MeCp–SiCl bond breaking, cyclo[C(CH₃)(SiCl)CHCHCHCH]* → (MeCp)* + SiCl*, on Si-terminated ZrSi₂ (021) (lattice parameters c < a < b)
functional: rev-vdW-DF2
C-Si bond length in the transition state (breaking bond): 2.29 angstrom
TS imaginary mode frequency with a frozen slab (absolute value): 142 1/cm
transition-state net Bader charge of the adsorbate: -0.67 e
ZPVE correction to the forward barrier height: -0.02 eV

SiCH₂CHCH₂* → CH₂CHCH₂* + Si* on the Co/Si-terminated CoSi₂(110) surface
functional: rev-vdW-DF2
C-Si bond length in the transition state (breaking bond): 2.07 angstrom
TS imaginary mode frequency with a frozen slab (absolute value): 152 1/cm
transition-state net Bader charge of the adsorbate: -0.52 e
ZPVE correction to the forward barrier height: -0.06 eV